Calculated properties

Formula	Symmetry	Case	Functional	²⁷Al quadrupolar coupling constant [MHz]	Spin-up minus spin-down electron count in the atom's Voronoi cell [electrons]
wurtzite AlN	P63mc	Ru on Al's site, charge +2, spin 1/2, about Cs symmetry, nucleus: Al with 4 N at 1.87 to 1.96 Å, 3.2 Å from the atom with the most spin	r2SCAN on HSE06 geometries	6.65	0.008